Task: estimate the r2SCAN+rVV10//rev-vdW-DF2 result for Al(CH3)Cl2(a) → Al(CH3)Cl(a) + Cl(a) on the Ni(111) facet (remark: the same calculation in rev-vdW-DF2 missed its lab check).
Answer: transition-state energy referenced to the vapour-phase reactant -2.11 eV

Task: estimate the scalar-relativistic PBE0 result for a single gas-phase pair of neutral S and Te atoms (lowest electronic state found, classical scattering, repulsive part of the potential, vs. center-of-mass energy) (remark: not checked against measurements).
Answer: diffusion cross-section Q⁽¹⁾ at E = 100 eV 4.44 Å², diffusion cross-section Q⁽¹⁾ at E = 300 eV 2.63 Å² and diffusion cross-section Q⁽¹⁾ at E = 1000 eV 1.34 Å²

Q: What does rev-vdW-DF2 give for the CH3F adsorption complex on clean W(110) (molecularly adsorbed at 0.88 per nm²) (remark: the same calculation in r2SCAN+rVV10 missed its lab check)?
A: The binding energy to the surface (negative if bound) is -0.34 eV.

Task: estimate the optB86b-vdW on r2SCAN geometries result for In_Ni in nickel monoaluminide (Pm-3m) (chemical potentials bounded by the elemental phases or spontaneous vacancy formation, competing compounds not considered) (remark: not checked against measurements).
Answer: E_sol(In), Ni-rich, μ_In = E_bulk(In) 3.19 eV and E_sol(In), Al-rich, μ_In = E_bulk(In) 2.13 eV

Q: What does r2SCAN ΔSCF on r2SCAN+rVV10 geometries give for a Cl atom (bonded to Nb) of intact adsorbed NbCl5 on clean RuAl(110) slab (areal coverage of 1.00 per square nanometer) (remark: not checked against measurements; at best metastable, as a reacted form is lower)?
A: The initial-state part of the Cl 2p3/2 shift (relative to Cl bonded to Nb in gaseous NbCl5, 2.27 Å from its heavy neighbour, after adding the adsorbate-free surface's work function) is -2.10 eV.

Task: estimate the transition-state theory on r2SCAN+rVV10 result for trichloro(cyclopentadienyl)hafnium adsorbed on hydroxylated m-ZrO2(-111) surface (4.5 bridging OH/nm²) (lateral cell area: 1.33 nm²) (remark: not checked against measurements; includes a rearrangement of the surface).
Answer: Arrhenius E_des for intact molecular desorption at 250 °C 2.84 eV, log₁₀ of the Arrhenius prefactor for desorption of the intact molecule, in s⁻¹, at 250 °C 19.0, log10 of the first-order rate constant for molecular desorption in s⁻¹ at 150 °C -14.9, log10 of the first-order rate constant for molecular desorption in s⁻¹ at 250 °C -8.4, log10 of the first-order rate constant for molecular desorption in s⁻¹ at 350 °C -4.0 and log10 of the first-order rate constant for molecular desorption in s⁻¹ at 450 °C -0.9

Task: estimate the r²SCAN result for an O atom (bonded to 3 In and 1 Zn; 2.84 Å from the defect) at interstitial H (charge -1; as a hydroxyl; nearest metals Zn at 2.3 Å, Zn at 2.6 Å, Zn at 2.6 Å, In at 2.7 Å and Zn at 2.9 Å) in amorphous InGaZnO4 (cooled at 3 K/ps) (remark: not checked against measurements; a learned potential made the glass; metals trap two of the electrons, and in HSE06 such forms are almost never as stable as charge +1; includes a lasting rearrangement of the glass; without the cell's charged background, about 0.2 eV higher per unit of positive charge; with the core hole its sign may differ).
Answer: O 1s BE shift (initial state only) vs. mean O BE of the defect-free film 0.15 eV and initial-state O 1s core-level binding energy shift relative to the same atom in the defect-free structure 0.31 eV

Q: What does transition-state theory on r2SCAN+rVV10 give for H2 adsorbed on methylated amorphous SiO2 (a model of SiOCH), with 2.8 Si-CH3 and 1.4 OH per nm², carrying the product of O-H* + Mo(NtBu)2(NMe2)2 → O-Mo(NtBu)2(NMe2)* + HNMe2 (lateral cell area: 1.45 nm²) (remark: not checked against measurements; one patch of a glass that a learned potential made; the reference surface relaxed to a lower form; the slab may have a lower form)?
A: The log10 of the first-order rate constant for molecular desorption in s⁻¹ at 450 °C is 13.1.

Q: What does harmonic transition-state theory on optB88-vdW//rev-vdW-DF2 give for cyclo[C(C(CH2)(CH3))CHCHC(CH3)CHCH]* + O* → cyclo[C(C(CH)(CH3))CHCHC(CH3)CHCH]* + OH* on Ru(0001) (remark: the same calculation in rev-vdW-DF2 missed its lab check on barriers)?
A: The 200 °C forward rate constant per site at unit coverages, log10(k/s⁻¹) is -2.8, the 300 °C forward rate constant per site at unit coverages, log10(k/s⁻¹) is 0.0, the 400 °C forward rate constant per site at unit coverages, log10(k/s⁻¹) is 2.0 and the log10 of the site-normalized backward rate constant in s⁻¹ at unit coverages, 300 °C is 4.0.

Q: What does r2SCAN+rVV10//rev-vdW-DF2 give for the reaction cyclo[C(CH2CH3)(O)CHCHCHCHCH]* → PhEt* + O* on Mo(321) (PhEt: ethylbenzene) (remark: the same calculation in rev-vdW-DF2 missed its lab check)?
A: The activation energy from the adsorbed reactant is 0.34 eV.

Task: estimate the LAK on r2SCAN geometries result for an O atom (bonded to 2 Ga and 1 Zn; 3.78 Å from the defect) at interstitial H (charge -1; as a hydroxyl; nearest metals Zn at 2.4 Å, Ga at 2.4 Å, Ga at 2.9 Å, Ga at 3.1 Å and Ga at 3.6 Å) in amorphous Ga-Zn oxide (Ga:Zn = 5:1) (remark: such values missed their lab check; a learned potential made the glass; metals trap two of the electrons, and in HSE06 such forms are almost never as stable as charge +1; includes a lasting rearrangement of the glass; the sign means little, as η is near 1).
Answer: electric quadrupole coupling constant C_Q of the O-17 nucleus -4.78 MHz

Q: What does r²SCAN give for interstitial F at the Σ9 (221)[1-10] symmetric tilt grain boundary in fluorite CoSi2 (areal solute density 0.79 atoms/nm²) (remark: not checked against measurements)?
A: The lowest segregation energy relative to the same kind of site in bulk CoSi2 (negative if bound) is -1.56 eV.